According to DFT (r2SCAN), C3 In3 Mo4 Zr2 (C2/c) has a N(EF) of 0.50 per eV per atom. According to DFT (r2SCAN), Hf2 In3 Ir2 Ti1 (Amm2) has a N(EF) of 0.27 per eV per atom.